## AsC4Ta2TiV2 [P6_3/mmc]
DFT-PBEsol results
density: 9.58 g cm⁻³
formation energy ΔE_cp relative to the most competing phases: -2 meV atom⁻¹
total density of states (TDOS) at E_F: 0.27 per eV per atom

## Ag4NiTe4 [P-1]
r2SCAN+rVV10 results
density: 8.12 g cm⁻³
formation energy ΔE_cp relative to the most competing phases: 48 meV atom⁻¹
cohesive energy of the solid: 3.16 eV/atom
total density of states (TDOS) at E_F: 0.20 per eV per atom

## Mo3Si4Zr2 [Pnma]
DFT-r2SCAN results
density: 6.89 g cm⁻³
formation energy ΔE_cp relative to the most competing phases: -65 meV atom⁻¹
cohesive energy of the solid: 5.94 eV/atom
total density of states (TDOS) at E_F: 0.52 per eV per atom

## CoMn2O5 [P-1]
r2SCAN+U results
density: 5.12 g cm⁻³
formation energy ΔE_cp relative to the most competing phases: 24 meV atom⁻¹

## Ga2Ge7 [P-3m1]
DFT-r2SCAN results
density: 5.40 g cm⁻³
formation energy ΔE_cp relative to the most competing phases: 20 meV atom⁻¹
cohesive energy of the solid: 3.63 eV/atom
total density of states (TDOS) at E_F: 0.07 per eV per atom

## Cu3O4 [P-1]
r2SCAN+rVV10 results
density: 5.57 g cm⁻³
cohesive energy of the solid: 4.03 eV/atom
total density of states (TDOS) at E_F: 0.143 per eV per atom

## Ba2CrFeO5 [Imma]
r2SCAN+U results
density: 5.92 g cm⁻³
formation energy ΔE_cp relative to the most competing phases: 20 meV atom⁻¹

## CoHfSnO6 [P-1]
r2SCAN+U+rVV10 results
density: 7.28 g cm⁻³
formation energy ΔE_cp relative to the most competing phases: 121 meV atom⁻¹

## BaNiO4Ti [P1]
r2SCAN+U results
density: 6.00 g cm⁻³
formation energy ΔE_cp relative to the most competing phases: 39 meV atom⁻¹

## Be2P [Fm-3m]
DFT-r2SCAN results
density: 2.35 g cm⁻³
formation energy ΔE_cp relative to the most competing phases: 484 meV atom⁻¹
cohesive energy of the solid: 3.45 eV/atom
total density of states (TDOS) at E_F: 0.42 per eV per atom

## FeInIrS5 [P3m1]
r2SCAN+rVV10 results
density: 5.72 g cm⁻³
formation energy ΔE_cp relative to the most competing phases: 170 meV atom⁻¹
cohesive energy of the solid: 4.27 eV/atom
total density of states (TDOS) at E_F: 0.44 per eV per atom

## Ca6O8Ti [Fm-3m], without spin polarization
DFT-r2SCAN results
density: 3.31 g cm⁻³
cohesive energy of the solid: 5.94 eV/atom

## AsIr2O5 [P2_1/c]
r2SCAN+rVV10 results
density: 9.58 g cm⁻³
formation energy ΔE_cp relative to the most competing phases: 87 meV atom⁻¹
cohesive energy of the solid: 5.03 eV/atom
total density of states (TDOS) at E_F: 0.41 per eV per atom

## As4BaKLi2Nb2 [P-4m2]
DFT-r2SCAN results
density: 4.61 g cm⁻³
formation energy ΔE_cp relative to the most competing phases: 160 meV atom⁻¹
cohesive energy of the solid: 3.78 eV/atom
total density of states (TDOS) at E_F: 0.38 per eV per atom

## Mn3SiO8 [C2/c]
r2SCAN+U results
density: 5.07 g cm⁻³
formation energy ΔE_cp relative to the most competing phases: 67 meV atom⁻¹

## TbInSb2 [P4/mmm]
r2SCAN+rVV10 results
density: 7.31 g cm⁻³
formation energy ΔE_cp relative to the most competing phases: 181 meV atom⁻¹
total density of states (TDOS) at E_F: 0.48 per eV per atom